Simulation summary

DFT (LDA) predicts that U2BiN2 (space group I4/mmm, no. 139) (ε_biax = +2.4% in the (001) plane, all other strains zero) has a total magnetic moment per atom of 0.60 μ_B/atom. DFT (r2SCAN) predicts that NaFeP (space group P4/nmm) has an a-axis length of 3.767 Å, a c of 6.635 Å, a density of 3.873 g/cm3, a mean nearest-neighbour distance of 2.439 Å, a shortest Na–neighbor distance in the first coordination shell of 2.917 Å and a distance from sodium to the furthest atom in its first coordination sphere of 3.767 Å.